DFT results

## methylated amorphous SiO2 (a model of SiOCH), with 2.8 Si-CH3 and 1.4 OH per nm², reaction O-H* + Cu(dmap)2 → O-Cu(dmap)* + Hdmap (Cu(dmap)2 = bis(1-dimethylamino-2-propoxo)copper), 1.45 nm² cell
rev-vdW-DF2//r²SCAN+rVV10 results
remark: not checked against measurements; one patch of a glass that a learned potential made; the slab may have a lower form
reaction energy (from the separated reactants to the adsorbed products): -0.95 eV
reaction energy (from the separated reactants to the separated products): 0.00 eV
desorption energy of the gaseous product: 0.95 eV

## clean (100) facet of Cu, reaction HfCp(NMe2)3 → Hf(C5H5)(NMe2)2* + NMe2* (HfCp(NMe2)3 = (cyclopentadienyl)tris(dimethylamido)hafnium), 1.01 nm² supercell
rev-vdW-DF2//r²SCAN+rVV10 results
remark: not checked against measurements
reaction energy (from the separated reactants to the adsorbed products, with the surface annealed): -1.36 eV

## clean (110) facet of W, reaction Mo(cht)(CO)3 → Mo(cht)(CO)2* + CO* (Mo(cht)(CO)3 = tricarbonyl(cycloheptatriene)molybdenum) at a full inhibitor layer of ethanol (bound by EtOH → C2H5O* + ½ H2; 6.7 per nm²), less one molecule per cell,, 1.48 nm² supercell
rev-vdW-DF2//r²SCAN+rVV10 results
remark: not checked against measurements; the reference layer relaxed to a lower form
reaction energy (from the separated reactants to the adsorbed products): -0.34 eV

## clean TiN (100) facet, reaction Co(CO)3(NO) → Co(CO)3* + NO* at a full inhibitor layer of aniline (bound by aniline → C6H6N* + ½ H2; 4.5 per nm²), 1.78 nm² supercell
r²SCAN+rVV10 results
remark: not checked against measurements
reaction energy (from the separated reactants to the adsorbed products): 1.48 eV

## amorphous HfO2 with 6.7×10¹⁴ OH/cm², reaction O-H* + SiMe2(C2H4CF3)(NMe2) → O-SiMe2(C2H4CF3)* + HNMe2 (SiMe2(C2H4CF3)(NMe2) = (dimethylamino)dimethyl(3,3,3-trifluoropropyl)silane), 1.19 nm² supercell
optB88-vdW//r²SCAN+rVV10 results
remark: not checked against measurements; one patch of a glass that a learned potential made
reaction energy (from the separated reactants to the separated products): -1.40 eV

## Si(100)-(2×1), with one H on each dimer atom, carrying the product of MoOCl4 → MoOCl3* + Cl* (opening one of the surface's Si-Si bonds), reaction MoCl3(μ-O)* + H2 → MoHCl2(μ-O)* + HCl, 1.18 nm² supercell
r²SCAN+rVV10 results
remark: not checked against measurements; the precursor's own reaction is doubtful
reaction energy (from the separated reactants to the separated products): 0.93 eV

## bare Mo(110), reaction ZnEt2 → ZnEt* + Et* (ZnEt2 = diethylzinc) at a full inhibitor layer of butanethiol (bound by BuSH → C4H9S* + ½ H2; 5.9 per nm²), 1.54 nm² cell
rev-vdW-DF2//r²SCAN+rVV10 results
remark: not checked against measurements; the inhibitors move aside, over an unknown barrier
reaction energy (from the separated reactants to the adsorbed products): 0.67 eV

## amorphous MoO3 with 4.1 × 10¹⁴ OH/cm² (model of Mo native oxide), reaction O-H* + Ru(EtCp)2 → O-Ru(EtCp)* + EtCpH (Ru(EtCp)2 = bis(ethylcyclopentadienyl)ruthenium) at a full inhibitor layer of pyridine (bound by pyridine → C5H4N* + H*; 2.0 per nm²), less one molecule per cell,, 1.46 nm² supercell
rev-vdW-DF2//r²SCAN+rVV10 results
remark: not checked against measurements; one patch of a glass that a learned potential made
reaction energy (from the separated reactants to the separated products): 1.15 eV

## β-Si3N4(0001) with 6.0 OH and 6.0 NH per nm², carrying the product of Mo(cht)(CO)3 → Mo(cht)(CO)2* + CO, reaction Mo(cht)(CO)2* + H2 → MoH(CO)2(cht·H)*, 1.50 nm² cell
optB88-vdW//r²SCAN+rVV10 results
remark: not checked against measurements; the precursor's own reaction is doubtful; the slab has a lower form
reaction energy (from the separated reactants to the adsorbed products): 1.04 eV

## amorphous WO3 with 4.1 OH/nm² (model of the native oxide on W), reaction O-[C5H13O2Si]* + HfCl4 → O-HfCl3* + [C5H13O2Si]Cl at a full inhibitor layer of trimethoxy(propyl)silane (bound by Si(nPr)(OMe)3 + H* → SiC5H13O2* + CH4O; 2.0 per nm²), less one molecule per cell,, 1.46 nm² supercell
optB88-vdW//r²SCAN+rVV10 results
remark: not checked against measurements; one patch of a glass that a learned potential made; the by-product is still bonded
reaction energy (from the separated reactants to an intermediate that still holds the by-product): 0.81 eV

## bare a-Al2O3, reaction Ru(tmm)(CO)3 → RuC7H6O3* (in which its C bonds to the surface's O; Ru(tmm)(CO)3 = tricarbonyl(trimethylenemethane)ruthenium), 1.11 nm² supercell
optB88-vdW//r²SCAN+rVV10 results
remark: not checked against measurements; one patch of a glass that a learned potential made
reaction energy (from the separated reactants to the adsorbed products): -1.04 eV

## bare Ru(0001), reaction [C3H3N2]* + Ru(tmm)(CO)3 → [C3H3N2]Ru(tmm)(CO)2* + CO (Ru(tmm)(CO)3 = tricarbonyl(trimethylenemethane)ruthenium) at a full inhibitor layer of imidazole (bound by imidazole → C3H3N2* + ½ H2; 4.4 per nm²), 1.57 nm² cell
r²SCAN+rVV10 results
remark: not checked against measurements; the separated products may be too high
reaction energy (from the separated reactants to the separated products): 0.43 eV